DFT results

According to HSE06 hybrid DFT, CsF7Ge2 [P2] has a theoretical band gap of 5.7 eV.
According to HSE06 hybrid DFT, Tl2Ac2CdSe5 [P3m1] has a theoretical band gap of 1.8 eV.
At the r2SCAN meta-GGA level, AsB2NaO6 [P-31c] shows a theoretical band gap of 4.2 eV.
At the r2SCAN meta-GGA level, LiB13C2 [Imma] shows a theoretical band gap of 2.8 eV.
According to r2SCAN meta-GGA, Li15Cu8Al6 [R-3m] has a theoretical band gap of 0.0 eV.
According to HSE06 hybrid DFT, AgH2NaS2 [P3m1] has a theoretical band gap of 2.1 eV.
According to HSE06 hybrid DFT, Ba2Cl6Mg [Fm-3m] has a theoretical band gap of 5.5 eV.
According to r2SCAN meta-GGA, B2Co2Th [I4/mmm] has a theoretical band gap of 0.0 eV.
In the lab, CuGeInSe4 (tetragonal) shows a band gap of 1.23 eV. According to DD-r²SCANH with spin-orbit coupling, CuGeInSe4 [I-4] has a theoretical band gap of 1.5 eV.
According to r2SCAN meta-GGA, C3MgZr4 [R-3m] has a theoretical band gap of 0.0 eV.
At the HSE06 hybrid DFT level, AsCsIn2S2 [P-4m2] shows a theoretical band gap of 1.6 eV.
According to HSE06 hybrid DFT, Ni3MnO4 [Cmmm] has a theoretical band gap of 3.2 eV.